Computed values

* orthorhombic PdSi$_2$P$_3$ (space group Imm2, no. 44), substitutional S impurity at the P site (SP) (next to 2 Pd and 2 Si), 1 out of 15: DFT-PBEsol energy of substitution 0.08 eV
* NbAuAl (space group P-6m2), Ge substituting for Al, 1 in 12: DFT (LDA) (remark: doubtful: it includes the strain energy of another functional's geometry) energy of substitution 0.32 eV
* S1 Se1 Te1 Zn3 (space group Pm, monoclinic), As_Te center (site 1 of 2), sublattice concentration 1/4: PET-OMat-S (machine-learned potential) energy of substitution 0.96 eV
* RuSn2 (space group I4/mcm), In substituting for Sn, 1 in 16: DFT (r2SCAN) energy of substitution 0.08 eV
* trigonal TaVCSi (space group P$\bar{3}$m1, no. 164), substitutional O impurity at the C site (O$_{C}$) (next to 6 V), 1 out of 8: DFT-PBEsol energy of substitution -1.84 eV
* Pb3S2Se (space group P4/mmm), Al substituting for Pb (next to 5 S and 1 Se), 1 in 12: DFT (LDA) (remark: doubtful: it includes the strain energy of another functional's geometry) energy of substitution -0.28 eV
* α-Ta$_2$C, substitutional In impurity at the Ta site (InTa), 1 out of 18: BEEF-vdW energy of substitution 3.53 eV
* orthorhombic TiGeO$_4$ (space group P2$_1$2$_1$2, no. 18), substitutional Sb impurity at the Ge site (SbGe), 1 out of 8: DFT (r2SCAN) energy of substitution 1.58 eV